We ran MACE-MPA-0 (machine-learned potential) on tetragonal Co6MnTi [P4/mmm, #123] (remark: without LO-TO splitting) and found that its ω_max(Γ) is 249 cm-1.
When BaCdAsF [P4/nmm] (+1.5% uniaxial strain along [001], other dimensions held) is calculated with DFT (PBEsol) (remark: without LO-TO splitting), the ω_max(Γ) is 249 cm-1.
When tetragonal Al2ZnTa [P4/mmm, #123] is calculated with SevenNet-l3i5 (machine-learned potential) (remark: without LO-TO splitting), the ω_max(Γ) is 323 cm-1.
We ran DFT (PBEsol) on tetragonal Ni2IrTa [P4/mmm, #123] (remark: without LO-TO splitting) and found that its ω_max(Γ) is 244 cm-1.